formula	symmetry	system	functional	remark	result
α-cristobalite SiO2(101) surface with 4.9 single silanol groups/nm²	-	reaction O-GaMe2* + AcOH → O-GaMe(OAc)* + CH4 (co-reactant's ligand exchange; following O-H* + GaMe3 → O-GaMe2* + CH4; the grafted Ga is bonded to one O and one OH of the surface), simulation cell of area 1.63 nm²	HSE06-D3(BJ)//r2SCAN+rVV10	not checked against measurements; includes a rearrangement after desorption	energy of desorption of the volatile reaction product -0.18 eV
HF-covered rutile SnO2(110) (4.7 HF/nm², initially bare)	-	removal of one surface atom as H2O(g), cell area 1.29 nm²	r2SCAN+rVV10	not checked against measurements; an upper bound; sensitive to the slab's thickness	removal energy of the most easily removed site found, with surface species providing any ligands 3.37 eV
rhodium monosilicide	Pnma, no. 62	Rh randomly substituted for Si, concentration 24% on the silicon sublattice, 12.0 per 100 sites overall	DFT (PBEsol)	the lattice partly rebuilt itself on relaxing; a cell changed shape, which a film might not allow; not fully relaxed	minimum interatomic distance r_min for Si-Si pairs 2.50 Å; shortest Si–Rh distance 2.25 Å; minimum interatomic distance r_min for Rh-Rh pairs 2.47 Å
reaction Zr(CH3O)(MeCp)2(CH3)(g) + 2 [Al(N(CH3)2)3]2(g) → ZrAl3(s) + Al(MeCp)(g) + 7/6 cyclo[C(CH2)CHCHCHCH](g) + 12 CH3NCH2(g) + CO(g) + 9 H2(g)	-	-	rev-vdW-DF2	this method missed its lab check, putting depositions too far uphill	reaction energy (electronic) 27.14 eV; Gibbs free energy of reaction at 200 °C and 1 bar partial pressure of each gas 8.77 eV; Gibbs free energy of reaction at 300 °C and 1 bar partial pressure of each gas 5.57 eV; Gibbs free energy of reaction at 400 °C and 1 bar partial pressure of each gas 2.36 eV
heterobilayer of SnSSe atop ZrS2 obtained from AbC CaB stacking by shifting the upper layer 7/12 of the cell's long diagonal, Se-Sn-S from the bottom	-	stacking written bottom to top (capitals = anions), both layers on one strained lattice, AbC AbC at 1/3	r2SCAN+rVV10	not checked against measurements	stacking energy relative to AbC AbC 17.37 meV per unit cell; spacing of the atomic planes bounding the van der Waals gap 3.214 Å; electrostatic potential offset between vacuum plateaus (top minus bottom) -301.3 mV
rock salt magnesia	-	Al_Mg-Sc_Mg, charge +1, spin 1/2, about C2v symmetry, nucleus: O with 6 Mg at 2.07 to 2.11 Å, 4.73 Å from the atom with the most spin, mean of 2 alike	r2SCAN on HSE06 geometries	-	nuclear quadrupole coupling constant of ¹⁷O 0.24 MHz; spin-up minus spin-down electron count in the atom's Voronoi cell 0.003 electrons
a-In–Ga–Zn–O with cation ratio In:Ga:Zn = 3:1:1	-	O atom (bonded to 1 In, 1 Ga and 1 Zn; 3.07 Å from the defect) at an O vacancy (charge 0; the missing O was bonded to 2 In and 1 Ga; nearest metals In at 1.6 Å, Ga at 1.7 Å, In at 2.2 Å, In at 3.1 Å and Zn at 3.5 Å)	HSE06 on r2SCAN geometries	such values missed their lab check; a learned potential made the glass; the sign means little, as η is near 1	¹⁷O quadrupolar coupling constant C_Q 4.30 MHz
Al(N,N'-dimethylacetamidinate)(CH3)2 on Al-terminated NiAl(100)	-	Me-amd: N,N'-dimethylacetamidinate	detailed balance with unit sticking on r2SCAN+rVV10//rev-vdW-DF2	the same calculation in rev-vdW-DF2 missed its lab check on binding energies; some starts fell apart, so it may be short-lived	log10 of the rate constant for desorption in s⁻¹ at 200 °C -13.2; log10 of the rate constant for desorption in s⁻¹ at 300 °C -7.0; log10 of the rate constant for desorption in s⁻¹ at 400 °C -2.8
amorphous Ga-Zn-O with Ga:Zn = 2:1	-	O atom (bonded to 2 Ga; 3.61 Å from the defect) at interstitial H (charge -1; as H on metal; nearest metals Zn at 1.6 Å, Ga at 1.8 Å, Ga at 2.9 Å, Zn at 3.1 Å and Zn at 3.2 Å)	DFT (r2SCAN)	not checked against measurements; a learned potential made the glass; usually not the lowest form at this charge; without the cell's charged background, about 0.2 eV higher per unit of positive charge; with the core hole its sign may differ	O 1s binding energy shift in the initial-state approximation, relative to the O mean in the pristine film -0.69 eV; initial-state chemical shift of the O 1s XPS binding energy from the same atom's defect-free value 0.06 eV
amorphous In-Ga-O with In:Ga = 3:1	-	In atom (bonded to 5 O; 3.85 Å from the defect) at an O vacancy with one H 2.3 Å away (charge -1; as H on metal; the missing O was bonded to 4 In; the metals nearest to the vacant site are Ga at 1.6 Å, In at 2.2 Å, In at 2.3 Å, In at 2.6 Å and In at 3.7 Å)	DFT (r2SCAN)	not checked against measurements; a learned potential made the glass; it may ionize in a larger cell; metals trap two of the electrons, and in HSE06 such forms are almost never as stable as charge +1; without the cell's charged background, about 0.2 eV higher per unit of positive charge; with the core hole its sign may differ	In 1s binding energy shift in the initial-state approximation, relative to the In mean in the pristine film 0.54 eV; initial-state chemical shift of the In 1s XPS binding energy from the same atom's defect-free value 0.41 eV
MgZn7Se8	F-43m	interstitial Cl, an ordered alloy	r2SCAN with HSE06 band edges	a lower state may be missing; the host's gap may be too narrow	transition level (+1/-1) above E_v 1.35 eV; transition level (+1/-1) below E_c 1.15 eV
amorphous In-Zn-O with In:Zn = 1:3	-	Zn atom (bonded to 4 O; 2.46 Å from the defect) at an O vacancy with one H 3.0 Å away (charge -1; as H on metal; the missing O was bonded to 1 In and 3 Zn; the metals nearest to the vacant site are Zn at 1.4 Å, Zn at 1.5 Å, In at 2.1 Å, Zn at 2.5 Å and Zn at 3.2 Å)	LAK on r2SCAN geometries	such values missed their lab check; a learned potential made the glass; it may ionize in a larger cell; metals trap two of the electrons, and in HSE06 such forms are almost never as stable as charge +1; the sign means little, as η is near 1	⁶⁷Zn quadrupole coupling constant (C_Q) -24.0 MHz
B in an interstitial site at the Σ5 (310)[001] symmetric tilt grain boundary of fcc Cu	-	uniaxial tensile strain along the GB normal at 0 K with fixed transverse dimensions, one boron atom per 0.20 nm² of GB, bicrystal of 40 sites, 3.6 Å wide at its narrowest, 12 Å between GBs	DFT (r2SCAN)	not checked against measurements; too small to tell from the scatter between runs	gain in theoretical tensile strength over the clean boundary (negative if weakened) 8.2 %
3C-SiC (F-43m) with Mg on 6.25% of the Si sites (3.0×10²¹ cm⁻³)	-	periodic array of neutral dopants, at the undoped r2SCAN lattice, no spin-orbit coupling	HSE06 on r2SCAN geometries	not checked against measurements; unreliable, as the coarse k-mesh may polarize the carriers falsely; its carriers are neither clearly free nor bound	exchange splitting of the conduction band minimum (minority minus majority spin) 0.015 eV
niobium(IV) carbide	Fm-3m, no. 225	one Cl atom captured by the Nb monovacancy, Cl adjacent to 5 Nb and 9 C, with off-site displacement of host C	DFT (r2SCAN)	-	minimum Cl-Nb distance 2.51 Å; minimum Cl-C distance 2.79 Å; distance from Cl to the nearest ideal C lattice site (vacant) 0.14 Å; off-centre distance of Cl from the nearest Nb vacancy site 2.1 Å
monoclinic gallia	-	Be_Ga-F_O, charge 0, on the Ga site with 4 O at 1.84 to 1.87 Å and the O site with 3 Ga at 1.84 to 1.94 Å, atom: Be with 3 O at 1.57 to 1.61 Å, part of the defect	PBEsol ΔSCF on r2SCAN geometries	such values missed their lab check, which had only other elements	Be 1s binding energy minus that of beryllium substituting for gallium in charge state -1 0.67 eV
regular Si–O bond near the SiO2/Si0.75Ge0.25(001) interface, with the Si0.75Ge0.25 strained to Si	-	0.8 Å into the amorphous SiO2 from interface 1, total charge 0, reaction: among the atoms of Si-O + HCl, a step that breaks Cl-H and forms Si-Cl and O-H	hybrid DFT (HSE06)	one path at one site in one model; not checked against measurements	energy of the initial state with respect to the neutral site plus free HCl 0.82 eV; formation energy of the final state from the neutral site and gas-phase HCl 2.00 eV
2H-WS2:Se (P63/mmc, [Se] = 3.7×10²⁰ cm⁻³, 1% of S sites)	-	layered bulk, neutral dopants in a periodic supercell, undoped r2SCAN+rVV10 lattice parameters, without SOC	r2SCAN on r2SCAN+rVV10 geometries	not checked against measurements	doping-induced valence band edge shift (aligned at the host cores) -0.001 eV; Bloch character retained by the valence band edge 100 %; Se contribution to the valence band maximum 0.2 %; energy shift of the bottom of the conduction band on doping, with the cores of the host atoms lined up -0.005 eV; Bloch spectral weight of the CB edge 100 %; Se character of the CBM 0.4 %
a Si dangling bond (backed by three N) with added F near the interface of Si3N4 on GaN(1-100)	-	5.0 Å into the amorphous Si3N4 from interface 2	HISS	one site in one model; the site was built around H, so may be tight; a lower structure may be missing; not checked against measurements	passivation energy ΔE_pass w.r.t. molecular F2 at E_F − E_VBM = E_g/2 in GaN (< 0 if exothermic) -3.89 eV; reaction energy of passivation by HF with 1/2 H2 released (negative if exothermic), E_F at mid-gap of GaN -0.85 eV
MoH2Cp2 adsorbed on Mo(110) precovered with 10.3 CO per nm²	-	A = 1.75 nm²	rev-vdW-DF2	this method missed its lab check on clean surfaces; an adsorbate's ring lies on the surface, and has nearly left its metal; an adsorbed state may be short-lived	surface binding energy of the adsorbate, E_b (negative if bound) -2.22 eV
vitreous Y2Si2O7	-	one He atom, energetically preferred site in one glass model, centered 2.57 Å from the nearest atom of the unperturbed network, closest approach He–O at 2.59 Å	PBE0-D3(BJ) on r2SCAN+rVV10 geometries	not checked against measurements; a learned potential made the glass	incorporation energy relative to the isolated gas species (negative if bound) 0.04 eV
zircon-type hafnium orthosilicate	-	Al_Si-H_i, charge -1, spin 1/2, about C1 symmetry, nucleus: Hf with 8 O at 2.11 to 2.27 Å, 4.17 Å from the atom with the most spin	PBEsol on HSE06 geometries	this charge is never the stable one; the isotropic part lacks core polarization	isotropic hyperfine coupling constant of ¹⁷⁷Hf 14.1 MHz; ¹⁷⁷Hf anisotropic hyperfine parameter b (A∥ = a + 2b) 1.02 MHz
cleavage of the Ge-H bond of GeH(SiH3)2-H (a cluster model of SiGe) by F⁻ with NH4⁺ in aqueous solution	-	with 3 extra waters treated explicitly, 1 mol L⁻¹ preassembled etchant, direct pathway involving no adduct	ωB97M-V/SMD//B3LYP-D4	this method missed its lab check; ωB97M-V's barriers for Ge and SiGe are far above those from measured etch rates	gas-phase electronic contribution to the activation free energy at 25 °C 84.8 kJ mol⁻¹; solvation contribution to the Gibbs free energy of activation (implicit solvent, 25 °C) 20.3 kJ mol⁻¹; zero-point energy contribution to the Gibbs free energy of activation at 25 °C -5.2 kJ mol⁻¹; thermal enthalpy contribution to the Gibbs free energy of activation at 25 °C 3.6 kJ mol⁻¹; entropic contribution (−TΔS‡) to the Gibbs free energy of activation at 25 °C 43.4 kJ mol⁻¹
silicon nitride wet-etch step in which two HF molecules cleave the Si-N bond of the model cluster Si(NH2)2(OH)-NH2 in water	-	extra explicit H2O: 3, etchant: 1 mol/L, preassociated, mechanism: associative	ωB97M-V/SMD//B3LYP-D4	this method missed its lab check; the change with temperature is unreliable; ωB97M-V's Si-N barriers are far below those from measured etch rates	ΔG‡ at 80 °C (maximum rise in G from the reactants or any prior minimum) 47.7 kJ mol⁻¹; log10 of the per-bond transition state theory rate in s⁻¹ at 80 °C with 1 M preformed etchant complex 5.8